First-principles data

When gaseous SnMe2Et⁺ (singlet, cation of: ethyldimethyltin) is calculated with ωB97X-D3(BJ), the zero point energy (ZPE) is 3.745 eV. When the aqueous-phase H<sub>3</sub>O⁺-promoted hydrolysis of the Si–O linkage in a Si(NH<sub>2</sub>)(OH)<sub>2</sub>-OSiH<sub>3</sub> cluster representing silicon oxynitride (3 further explicit waters, etchant at 1 mol/L, associative path) is calculated with LC-ωPBE-D3(BJ)/SMD//B3LYP-D4 (remark: this method missed its lab check; the change with temperature is unreliable; probably overstates the barrier, as another protonated group would leave first), the log10 k (Eyring, per bond, k in s⁻¹, 80 °C, 1 M etchant) is 7.4 and the log10 k (Eyring, per bond, k in s⁻¹, 160 °C, 1 M etchant) is 6.5. When the mean line of the regular O atoms inside the amorphous GeO2 in a stack of GeO<sub>2</sub>/Ge(111) stack is calculated with PBEsol ΔSCF on HSE06 geometries (remark: one small model of the interface), the O 1s core-electron binding energy (CEBE) from the Ge VBM, anchored to one measured line is 531.78 eV. When a Ta atom (bonded to 5 N at 1.98 to 2.40 Å and 1 O at 2.23 Å; 2.0 Å from the defect's centre; in the electrode's outer plane) at an O vacancy (2.0 Å into the amorphous HfO2 from the electrode's outer plane) in a stack of amorphous HfO2 between TaN(001) electrodes with 4.8 more O per nm² is calculated with LAK ΔSCF on r2SCAN geometries (remark: atoms' shifts narrowly missed their lab check; one small model of the interface; the stack has a lower, rebuilt form; includes a wider rearrangement of the stack; atoms move off their sites; a lower structure may be missing), the Ta 4f binding-energy shift from gaseous TaF<sub>5</sub> (Fermi-level reference for the solid, vacuum-level reference for the gas) is -11.56 eV and the Ta 4f core-level shift relative to the mean binding energy inside the defect-free electrode is 0.22 eV. When gaseous GaFBr2⁻ (doublet, anion of: dibromofluorogallium) is calculated with ωB97X-D3(BJ), the harmonic vibrational frequency of mode 1 of 6 (ascending order) is 71 cm^-1, the harmonic vibrational frequency of mode 2 of 6 (ascending order) is 130 cm^-1, the harmonic vibrational frequency of mode 3 of 6 (ascending order) is 147 cm^-1, the harmonic vibrational frequency of mode 4 of 6 (ascending order) is 234 cm^-1, the harmonic vibrational frequency of mode 5 of 6 (ascending order) is 255 cm^-1 and the harmonic vibrational frequency of mode 6 of 6 (ascending order) is 575 cm^-1. We ran r2SCAN on an O atom (bonded to 4 Zn; 2.74 Å from the defect) at an O vacancy holding one H (charge -1; as H on metal; the missing O was bonded to 4 Zn; nearest metals Zn at 1.1 Å, Zn at 1.6 Å, Zn at 2.2 Å, Zn at 3.2 Å and Zn at 3.3 Å) in amorphous In-Ga-Zn oxide (In:Ga:Zn = 1:1:4) (remark: such values missed their lab check; a learned potential made the glass; metals trap two of the electrons, and in HSE06 such forms are almost never as stable as charge +1; includes a lasting rearrangement of the glass) and found that its C_Q(¹⁷O) is 3.31 MHz and its asymmetry η<sub>Q</sub> of the quadrupole coupling tensor is 0.53. When gaseous TaCl2(OH) (name: dichloro(hydroxo)tantalum) is calculated with ωB97M-V//ωB97X-D3(BJ) (remark: a ground state's spin is unsure; spin-contaminated), the cation energy change on optimisation from the neutral molecule's geometry is -0.13 eV and the change in anion energy upon geometry optimization from the neutral structure is -0.29 eV. When Hf(NMe2)4 adsorbed on amorphous InGaZnO4 with 6.9 OH per nm² (coverage 0.86 per nm², intact) is calculated with rev-vdW-DF2//r2SCAN+rVV10 (remark: not checked against measurements; one small patch, and a learned potential made the glass; the surface is metastable, as it has a lower form), the energy of adsorption, negative when adsorption is favorable is -2.26 eV. We ran r2SCAN on an O atom (bonded to 1 In and 2 Zn; 3.52 Å from the defect) at interstitial H (charge -1; as a hydroxyl; nearest metals Zn at 2.3 Å, Zn at 2.5 Å, Zn at 2.6 Å, In at 2.9 Å and Zn at 2.9 Å) in amorphous phase of In-Ga-Zn-O with 1:1:2 cation stoichiometry (remark: not checked against measurements; a learned potential made the glass; it may ionize in a larger cell; metals trap two of the electrons, and in HSE06 such forms are almost never as stable as charge +1; includes a lasting rearrangement of the glass; without the cell's charged background, about 0.2 eV higher per unit of positive charge; with the core hole its sign may differ) and found that its initial-state O 1s core-level shift (CLS) from the mean O binding energy in the defect-free film is -0.32 eV and its O 1s binding energy shift without final-state effects, relative to the same atom in the absence of the defect is 0.32 eV. We ran PBEsol on a 4-atom Pd cluster on bare GaN(10-10) (lowest form found, unreacted with the surface) (remark: the same calculation in r2SCAN+rVV10 missed its lab check) and found that its −E<sub>form</sub> per atom of the adsorbed cluster, relative to isolated adatoms (positive = stable) is 0.44 eV, its single-atom removal energy, referenced to an isolated adatom on the surface is 0.70 eV, its formation energy per atom with respect to bulk metal is 1.13 eV, its E<sub>bind</sub> per atom, free-atom reference (positive = stable) is 3.31 eV and its E_2 + E_2 − E<sub>N</sub> (adsorbed clusters, N the total number of atoms) is 0.90 eV. When a loss peak (mostly the Si-H stretch of SiH bonded to three Si) in the infrared difference spectrum (after less before, reacting groups only, field normal to the surface, 20 cm-1 line width) of the step Si-H* + MoO2Cl2 → Si-MoO2Cl* + HCl on Si(111), with one H on each top Si atom (1.2 nm² cell) is calculated with r2SCAN+rVV10 (remark: the product may have lower forms), the harmonic wavenumber is 2150 cm^-1. We ran PBEsol ΔSCF on r2SCAN geometries on a Te-on-O substitution in α-Al<sub>2</sub>O<sub>3</sub> (charge 0, atom: Al with 5 O at 1.76 to 2.25 Å and 1 Te at 2.36 Å, 2.4 Å from the defect) (remark: such values missed their lab check, which had only other elements) and found that its Al 2p BE shift vs. pristine crystal is -0.55 eV. We ran scalar-relativistic r2SCAN on an isolated pair of neutral O and Kr atoms (lowest electronic state found, positive if the Kr end is positive) and found that its dipole moment at a separation of 0.45 Å is 0.08 D, its dipole moment at a separation of 0.5 Å is 0.40 D, its dipole moment at a separation of 0.6 Å is -2.98 D, its dipole moment at a separation of 0.7 Å is -2.86 D, its dipole moment at a separation of 0.8 Å is -2.30 D and its dipole moment at a separation of 0.9 Å is -1.51 D. We ran r2SCAN+rVV10//rev-vdW-DF2 on HiPr-amd adsorbed on Ni-terminated δ-Ni2Si(100) (axes b < a < c) (HiPr-amd: N,N'-diisopropylacetamidine) (remark: the same calculation in rev-vdW-DF2 missed its lab check on binding energies) and found that its harmonic free energy of adsorption at 10 Pa and 200 °C is -0.69 eV, its harmonic free energy of adsorption at 10 Pa and 300 °C is -0.37 eV and its harmonic free energy of adsorption at 10 Pa and 400 °C is -0.05 eV. We ran HSE06//r2SCAN+rVV10 on the reaction O(surface) + 2 HF(g) → 2 F(surface) + H2O(g) on initially bare wurtzite ZnO(10-10) with 3.0 O/nm² each replaced by 2 F (1.34 nm² cell) (remark: not checked against measurements) and found that its avg. reaction energy, zero to current coverage is -1.56 eV and its coverage-averaged reaction energy, 1.5 nm⁻² → this coverage is -1.51 eV. We ran r2SCAN on H in an interstitial position in beta-Si<sub>3</sub>N<sub>4</sub> (charge -1, atom: Si with 1 H at 1.59 Å and 4 N at 1.74 to 1.85 Å, 1.6 Å from the defect) and found that its ground-state Bader charge of Si is 3.08 e and its Δq<sub>Bader</sub>(Si) relative to the pristine bulk is 0.00 e. When an In atom (with a share of the trapped electrons; neighbours O at 2.11, 2.18, 2.35, 2.42 and 2.43 Å; nearest metal Ga at 2.90 Å; 1.76 Å from the defect) at an O vacancy (charge 0; the missing O was bonded to 2 In and 1 Ga; nearest metals Ga at 1.6 Å, In at 1.8 Å, In at 1.9 Å, In at 3.1 Å and Ga at 3.3 Å) in amorphous phase of In-Ga-Zn-O with 4:2:3 cation stoichiometry is calculated with r2SCAN (remark: a learned potential made the glass), the number of s electrons gained within the atom's sphere on introducing the defect is 0.09. When tetragonal (P42/nmc) HfO2 with Ce on 12.5% of the cation sites, with the dopants clustered on neighbouring sites (stress-free, Hf28Ce4O64 cell) is calculated with HSE06 (remark: the same calculation in r2SCAN+rVV10 missed its lab check; the tetragonal cell is distorted, and is tetragonal only on average; the cell is held, and may deform if free; functionals disagree widely), the mean static relative permittivity at constant strain is 27.9, the lowest principal clamped static permittivity ε^S is 20.3, the middle eigenvalue of the static dielectric tensor at fixed strain is 30.0 and the largest principal static dielectric constant at fixed strain is 33.3. When the reaction AlFI3* → AlFI2* + I* on Al/Rh-terminated RhAl(110) is calculated with r2SCAN+rVV10//rev-vdW-DF2 (remark: the same calculation in rev-vdW-DF2 missed its lab check; an adsorbate has partly split; the barrier may be too low, as DFT didn't follow the whole path), the transition-state energy relative to the adsorbed reactant is 0.26 eV. When an extra Li atom in amorphous TiO2 (charge +1, mean over cells) is calculated with r2SCAN (remark: a learned potential made the glass), the Bader charge of Li at the transition state of migration is 0.88 e, the N↑ − N↓ at the saddle point of migration is 0 μB, the Li nearest-neighbor distance at the top of the migration barrier is 1.71 Å and the E<sub>strain</sub> of the glass (transition state of migration) is 0.96 eV. When the dissociation of gaseous V(SiH<sub>3</sub>)<sub>3</sub> into V(SiH<sub>3</sub>)<sub>2</sub> and SiH<sub>3</sub> is calculated with PBE0-D3(BJ)//ωB97X-D3(BJ) (remark: not checked against measurements), the D_0 is 1.53 eV. We ran r2SCAN on a defect pair of N in an interstitial position and O in an interstitial position in 4H-SiC (P6<sub>3</sub>mc) (4H polytype, charge -1, on the C site with 4 Si at 1.88 to 1.90 Å) (remark: such values missed their lab check) and found that its ΔE<sub>B</sub>(C 1s) w.r.t. perfect bulk (initial-state approx., 1 atom, 0.9 Å from defect center) is 1.32 eV, its ΔE<sub>B</sub>(Si 2p) w.r.t. perfect bulk (initial-state approx., 1 atom, 1.4 Å from defect center) is -0.50 eV, its ΔE<sub>B</sub>(Si 2p) w.r.t. perfect bulk (initial-state approx., 1 atom, 2.3 Å from defect center) is -0.74 eV, its ΔE<sub>B</sub>(Si 2p) w.r.t. perfect bulk (initial-state approx., 1 atom, 2.4 Å from defect center) is -0.73 eV, its initial-state C 1s BE shift vs. the perfect crystal (avg. of 2 atoms, 2.5 Å from defect center) is -0.97 eV and its ΔE<sub>B</sub>(Si 2p) w.r.t. perfect bulk (initial-state approx., 1 atom, 2.7 Å from defect center) is -0.44 eV. We ran HSE06 (partly with r2SCAN force constants) + T-matrix and Boltzmann transport on Se on a lattice site in diamond (C) (neutral) (remark: the same calculation in r2SCAN missed its lab check; rough, as it's largely extrapolated to long waves; from a small supercell, whose images affect the defect strongly; rough, as an atom is too loosely held to be harmonic; rough, as it relaxed to another structure than r2SCAN's; that move may be an artifact of one k-point; rough, as its distortion may be an artifact of one k-point) and found that its lattice part of the thermal conductivity at 300 K with 1 × 10²¹ defects per cm³ is 44.5 W/(m K). When AlB2-type LuB<sub>2</sub> (r2SCAN structure) is calculated with r2SCAN, the specific Sharvin conductance, (0001) plane is 0.618 ×10¹⁵ S/m², the specific Sharvin conductance, (10-10) plane is 0.705 ×10¹⁵ S/m², the specific Sharvin conductance, (11-20) plane is 0.702 ×10¹⁵ S/m² and the specific Sharvin conductance, (10-11) plane is 0.690 ×10¹⁵ S/m².